Y in place of Ga at the 180° domain wall on (21-30) in wurtzite GaN, an IDB* with a kink every 2½ cells, whose step moves those kinks, charge 0, one defect per 87 Å² of wall by LDA on r²SCAN+rVV10 geometries (remark: not checked against measurements) => domain-wall step barrier through the defect, easier direction 0.836 eV, E_b (wall step through the defect, harder direction) 0.849 eV, overall migration barrier of the domain wall past the defect in the easier direction 1.323 eV, highest overall energy barrier for domain-wall motion past the defect in the harder direction 1.403 eV, domain-wall motion barrier without the defect, for the same wall area 1.146 eV
Be in place of Zn at the 180° domain wall on (21-30) in wurtzite ZnO, an IDB* with a kink every 2½ cells, whose step moves those kinks, charge 0, one defect per 89 Å² of wall by HSE06 on r²SCAN+rVV10 geometries (remark: not checked against measurements) => domain-wall step barrier through the defect, easier direction 0.630 eV, E_b (wall step through the defect, harder direction) 0.633 eV, overall migration barrier of the domain wall past the defect in the easier direction 0.630 eV, highest overall energy barrier for domain-wall motion past the defect in the harder direction 0.633 eV, domain-wall motion barrier without the defect, for the same wall area 0.486 eV
W in place of Hf at the 180° domain wall on (010) in polar orthorhombic (Pca21) Hf0.5Zr0.5O2, with the tetragonal pattern reversed and the polar layers in register, which is locally Pbca, cations ordered in planes that alternate along c, charge +2, defect at (0, 0, 0) of the non-polar parent's cell, one defect per 53 Å² of wall, wall moving with oxygen crossing the cation plane by LDA on r²SCAN+rVV10 geometries (remark: not checked against measurements; uncorrected for its images' field, which can attract the wall) => domain-wall step barrier through the defect, easier direction 0.978 eV, E_b (wall step through the defect, harder direction) 0.988 eV, overall migration barrier of the domain wall past the defect in the easier direction 1.043 eV, highest overall energy barrier for domain-wall motion past the defect in the harder direction 1.044 eV
missing O atom at the (010) 180° domain wall of ferroelectric orthorhombic Hf0.5Zr0.5O2 (space group Pca2₁), with the tetragonal pattern reversed and the polar layers in register, which is locally Pbca, cations ordered in planes that alternate along c, at +1% biaxial strain across the polar axis, charge +2, defect at (0.25, 0.25, 0.25) of the non-polar parent's cell, 4-fold O site, one defect per 53 Å² of wall, wall moving with oxygen crossing the cation plane by r²SCAN on r²SCAN+rVV10 geometries (remark: not checked against measurements; uncorrected for its images' field, which can attract the wall) => domain-wall step barrier through the defect, easier direction 1.284 eV, E_b (wall step through the defect, harder direction) 1.296 eV, overall migration barrier of the domain wall past the defect in the easier direction 1.284 eV, highest overall energy barrier for domain-wall motion past the defect in the harder direction 1.352 eV
H in place of O at the 180° domain wall on (010) in polar orthorhombic (Pca21) HfO2, with the tetragonal pattern reversed and the polar layers in register, which is locally Pbca, charge +1, defect at (0.25, 0.25, 0.25) of the non-polar parent's cell, 4-fold O site, one defect per 53 Å² of wall, wall moving with oxygen crossing the cation plane by PBEsol on r²SCAN+rVV10 geometries (remark: not checked against measurements; uncorrected for its images' field, which can attract the wall) => domain-wall step barrier through the defect, easier direction 0.967 eV, E_b (wall step through the defect, harder direction) 0.989 eV, overall migration barrier of the domain wall past the defect in the easier direction 1.009 eV, highest overall energy barrier for domain-wall motion past the defect in the harder direction 1.009 eV
Y_Al at the 180° domain wall parallel to (10-10) in hexagonal wurtzite AlN, the zigzag inversion boundary IDB*, at +4% biaxial strain across the polar axis, charge 0, one defect per 94 Å² of wall, wall moving held flat by HSE06 on r²SCAN+rVV10 geometries (remark: not checked against measurements) => domain-wall step barrier through the defect, easier direction 1.946 eV, E_b (wall step through the defect, harder direction) 2.167 eV, overall migration barrier of the domain wall past the defect in the easier direction 2.173 eV, highest overall energy barrier for domain-wall motion past the defect in the harder direction 2.181 eV, domain-wall motion barrier without the defect, for the same wall area 1.975 eV
Ti_Al at the 180° domain wall parallel to (11-20) in hexagonal wurtzite AlN, the armchair inversion boundary, charge +1, one defect per 107 Å² of wall, wall moving held flat by r²SCAN+rVV10 (remark: not checked against measurements; uncorrected for its images' field, which can attract the wall) => domain-wall step barrier through the defect, easier direction 1.805 eV, E_b (wall step through the defect, harder direction) 1.805 eV, overall migration barrier of the domain wall past the defect in the easier direction 2.125 eV, highest overall energy barrier for domain-wall motion past the defect in the harder direction 2.126 eV
Mg_Zn–V_O complex at the 180° (21-30) domain wall in wurtzite ZnO, an IDB* with a kink every 2½ cells, whose step moves those kinks, charge 0, defect at (0.333, 0.667, 0) and (0.333, 0.667, -0.5) of the non-polar parent's cell, one defect per 89 Å² of wall by LDA on r²SCAN+rVV10 geometries (remark: not checked against measurements) => domain-wall step barrier through the defect, easier direction 0.160 eV, E_b (wall step through the defect, harder direction) 0.431 eV, overall migration barrier of the domain wall past the defect in the easier direction 0.630 eV, highest overall energy barrier for domain-wall motion past the defect in the harder direction 1.088 eV, domain-wall motion barrier without the defect, for the same wall area 0.524 eV
C_N at the 180° domain wall parallel to (21-30) in hexagonal wurtzite AlN, an IDB* with a kink every 2½ cells, whose step moves those kinks, charge -1, one defect per 123 Å² of wall by HSE06 on r²SCAN+rVV10 geometries (remark: not checked against measurements; uncorrected for its images' field, which can attract the wall) => domain-wall step barrier through the defect, easier direction 1.083 eV, E_b (wall step through the defect, harder direction) 1.084 eV, overall migration barrier of the domain wall past the defect in the easier direction 1.517 eV, highest overall energy barrier for domain-wall motion past the defect in the harder direction 1.529 eV
a vacancy of O at the 180° domain wall on (010) in polar orthorhombic (Pca21) ZrO2, with the tetragonal pattern reversed and the polar layers in register, which is locally Pbca, charge 0, defect at (0.25, 0.75, 0.25) of the non-polar parent's cell, 3-fold O site, one defect per 54 Å² of wall, wall moving with oxygen crossing the cation plane by PBEsol on r²SCAN+rVV10 geometries (remark: not checked against measurements) => domain-wall step barrier through the defect, easier direction 0.562 eV, E_b (wall step through the defect, harder direction) 0.623 eV, overall migration barrier of the domain wall past the defect in the easier direction 0.688 eV, highest overall energy barrier for domain-wall motion past the defect in the harder direction 0.707 eV, domain-wall motion barrier without the defect, for the same wall area 0.650 eV
Mg substituting for Al paired with O substituting for N at the 180° domain wall on (10-10) in wurtzite AlN, the zigzag inversion boundary IDB*, charge 0, defect at (0.333, 0.667, 0) and (0.333, 0.667, -0.5) of the non-polar parent's cell, one defect per 93 Å² of wall, wall moving held flat by PBEsol on r²SCAN+rVV10 geometries (remark: not checked against measurements) => domain-wall step barrier through the defect, easier direction 2.817 eV, E_b (wall step through the defect, harder direction) 2.963 eV, overall migration barrier of the domain wall past the defect in the easier direction 3.023 eV, highest overall energy barrier for domain-wall motion past the defect in the harder direction 3.430 eV, domain-wall motion barrier without the defect, for the same wall area 2.868 eV
substitutional lead at the Hf site in the 180° polarization domain wall lying on (010) in Pca2_1 Hf0.5Zr0.5O2, with the tetragonal pattern reversed and the polar layers in register, which is locally Pbca, cations ordered in planes that alternate along c, charge 0, defect at (0, 0, 0) of the non-polar parent's cell, one defect per 53 Å² of wall, wall moving with oxygen crossing the cation plane by r²SCAN on r²SCAN+rVV10 geometries (remark: not checked against measurements) => domain-wall step barrier through the defect, easier direction 0.833 eV, E_b (wall step through the defect, harder direction) 0.867 eV, overall migration barrier of the domain wall past the defect in the easier direction 0.852 eV, highest overall energy barrier for domain-wall motion past the defect in the harder direction 0.867 eV, domain-wall motion barrier without the defect, for the same wall area 0.774 eV